Calculated properties

Within vdW-DF, Bi2LaSr3 (Immm, No. 71) (remark: doubtful: it includes the strain energy of another functional's geometry) is found to have an E_mix (ref. Sr2Bi and La2Bi, both I4/mmm) of 40.31 meV per atom.